transition-state theory on HSE06-D3(BJ)//r2SCAN+rVV10 with a CCSD(T) cluster correction predicts that the reaction SiH2Cl2(g) → SiH2Cl* + Cl* (dissociative adsorption) at the two atoms of one dimer (bare Si and bare Si) on Cl/Si(001)-(2×1), Cl-covered everywhere but the reaction site (lateral cell area of 2.36 nm²) (remark: r2SCAN+rVV10 missed its lab check on barriers) has a log10 of the rate of crossing the barrier in s⁻¹ (from the gas at 1 Torr, per free site, 400 °C) of 3.7, a log10 of the rate of crossing the barrier in s⁻¹ (from the gas at 1 Torr, per free site, 600 °C) of 3.2, a log10 of the rate of crossing the barrier in s⁻¹ (from the gas at 1 Torr, per free site, 800 °C) of 2.9, a log10 of the rate of crossing the barrier in s⁻¹ (from the gas at 1 Torr, per free site, 1000 °C) of 2.7, a log10 of the rate constant of crossing the barrier in s⁻¹ (from the adsorbed state, 400 °C) of 10.6 and a log10 of the rate constant of crossing the barrier in s⁻¹ (from the adsorbed state, 600 °C) of 11.0.
r2SCAN+SOC + Boltzmann transport with a constant mean free path gives ScSn2 in I4_1/amd, #141 (crystal structure from r2SCAN) (remark: the same calculation in r2SCAN missed its lab check; so anisotropic that a polycrystal's value can lie far from the mean) an apparent carrier density from the size of the mean Hall coefficient at 295 K of 5.51 ×10²² cm⁻³ and a Hall mobility at 295 K per nm of mean free path of 0.660 cm²/(V s).
DLPNO-CCSD(T)/CBS//B3LYP-D4 plus ωB97M-V/SMD solvation gives Si–O bond cleavage in SiF3-OSiH3 (a cluster model of SiO2) by aqueous F⁻ in the presence of NH4⁺ (extra explicit H2O: 3, etchant: 1 mol/L, preassociated, mechanism: associative) (remark: this method missed its lab check) a Gibbs energy of the fourth transition state relative to the separated reactants (Si-O breaks, 25 °C) of 7.8 kJ/mol and a Gibbs energy of the product complex relative to the separated reactants (25 °C) of -14.8 kJ/mol.
r2SCAN meta-GGA gives L12 Al3Sc Σ5 (310)[001] STGB containing Mn substituted for Al (solute coverage 1.89 atoms/nm²) a shortest Mn-Al distance of 2.54 Å, a shortest Mn-Sc distance of 3.10 Å, an expansion normal to the boundary, relative to the clean one of -0.06 Å and a magnetic moment of the Mn solute of 3.08 μB.
r2SCAN on r2SCAN+rVV10 geometries predicts that a Cl atom (bonded to Mo, and to Hf of the surface) of intact adsorbed MoO2Cl2 on fluorine-terminated m-HfO2(001) with a bridging F density of 7.6 nm⁻² (coverage = 0.95/nm2) (remark: one of several forms of this termination; the surface is metastable, as it has a lower form; partly dissociated, with a bond stretched by over 18%) has a Bader charge of Cl (ground state) of -0.60 e, a Bader charge of Cl (with the core hole, counting its charge) of 0.07 e and an adsorbate's gain of Bader electrons with the core hole (which overstates the charge transfer) of 0.21.
LAK on r2SCAN geometries gives an O atom (bonded to 3 In and 1 Zn; 3.17 Å from the defect) at interstitial H (charge -1; as a hydroxyl; nearest metals Zn at 2.2 Å, Ga at 2.2 Å, Ga at 2.6 Å, Zn at 2.8 Å and In at 3.1 Å) in am-InGaZnO4 (remark: such values missed their lab check; a learned potential made the glass; metals trap two of the electrons, and in HSE06 such forms are almost never as stable as charge +1; includes a lasting rearrangement of the glass; the sign means little, as η is near 1) a quadrupole coupling C_Q of ¹⁷O of 3.78 MHz.
PBE0-D3(BJ)//ωB97X-D3(BJ) gives the gas-phase dissociation SiH(NMe2)2 → SiH(NMe2) + NMe2 (remark: not checked against measurements) a bond dissociation energy at 0 K of 2.25 eV.
DD-r2SCAN gives a rhenium-on-zirconium substitution (Re_Zr) in monoclinic zirconium oxide in P2_1/c, #14 (M_tot = 1 μ_B at q = +2, M_tot = 2 μ_B at q = +1) (remark: the host also self-traps holes; such values missed their lab check) a vertical emission energy if radiative (hole capture at charge +1) of 1.25 eV and a vertical photoionization energy (hole release from charge +2) of 3.27 eV.